DFT results

PaF5 (Cmc21) by r²SCAN -> ρ 5.26 g/cc, energy above the convex hull of competing phases 62 meV atom⁻¹, cohesive energy 5.72 eV atom⁻¹ [experiment: PaF5 (tetragonal, I-42d): density 6.28 g/cm³]
La₃MnSi₅ (P6̄2m) by r²SCAN -> E_f -0.71 eV atom⁻¹
LiLu₁₅O₄₀Ti₇W (P1) by r2SCANh -> atomic volume 13.9 A^3/atom
zinc(II) carbonate (P4₁22) by r²SCAN -> ρ 2.91 g/cc, cohesive energy 5.06 eV atom⁻¹ [experiment: ZnCO3 (smithsonite, R-3c): density 4.43 g/cm³ (X-ray density)]
V3Tc2Al (Cmmm) by r²SCAN -> E_f -0.36 eV atom⁻¹
AcAl4 (I4/mmm), elements: metals by r²SCAN -> minimum anti-site pair energy 4.34 eV
Al2VTe4 (R-3m) by r2SCAN+rVV10 -> site magnetic moment (max.) 2.53 μB, saturation magnetisation μ_0M_s 0.00 T, energy of the lowest non-ferromagnetic order relative to the ferromagnetic state -12 meV per magnetic atom
Hf15Pb6C10 (C2/m) by r²SCAN -> E_f -0.83 eV atom⁻¹
Rb₃S₄Se (P4̄c2) by r2SCAN+rVV10 -> ρ 2.74 g/cc, cohesive energy 2.92 eV atom⁻¹
Ag₃AuO₁₆Sc₄Zn₈ (P3̄m1) by r2SCAN, over all directions -> average electron effective mass 0.54 m0
Cr₄La₁₁N₂₀Th (P422) by r²SCAN -> total magnetic moment per atom 0.00 Bohr magnetons per atom
Ir₈TlW (Cmmm) by r²SCAN -> ρ 19.46 g/cc, energy above the convex hull of competing phases 114 meV atom⁻¹, DOS at the Fermi level 0.64 per eV per atom
N₅Zr₄ (C2/m), spin-paired calculation by r²SCAN -> ρ 5.65 g/cc, cohesive energy 6.93 eV atom⁻¹, DOS at the Fermi level 0.136 per eV per atom
Cd₃F₈I₆Si₂ (P3̄), (21̄1̄2) surface by r²SCAN -> surface energy σ 0.07 J/m^2
barium carbonate (R3̄c) by r2SCAN+rVV10 -> E_f -2.40 eV atom⁻¹ [experiment: BaCO3 (witherite, Pnma): formation enthalpy -2.5144 eV/atom]
As₄Ca₃Cd₂ (C2/m) by r2SCAN+rVV10 -> total magnetic moment per atom 0.00 Bohr magnetons per atom
Be₂CdMgTe₄ (I4̄) by r²SCAN -> ρ 4.94 g/cc, cohesive energy 3.04 eV atom⁻¹
Ca₇O₂Sn₃ (Cmmm) by HSE06 -> calculated energy band gap 0.00 eV
Co₂FeTi (P4/mmm), (110) surface by r²SCAN -> E_vac − EF 4.50 eV
Fe4BeGeB2 (I4/mcm), (001) surface, slab: large by r²SCAN -> ΔE_ads(COOH) at the r²SCAN level -1.38 eV, ΔE_ads(HCOO) at the r²SCAN level -1.61 eV, COOH adsorption energy minus HCOO adsorption energy with the r2SCAN meta-GGA functional 0.23 eV
GdGe₂₈LiSe₂₄Te₆ (Pm) by HSE06 -> calculated energy band gap 0.77 eV
Ni3Rh (Pm-3m) by r²SCAN -> bulk modulus B0 224 GPa
O₄PbSnZn₄ (P1), (001) surface by r2SCAN+rVV10 -> surface energy σ 0.40 J/m^2
Ba₃OSi (Pnma), (010) surface by r2SCAN+rVV10 (remark: from the mean of two faces 0.4 eV apart) -> semilocal IP 2.05 eV, electron affinity (semilocal DFT) 1.63 eV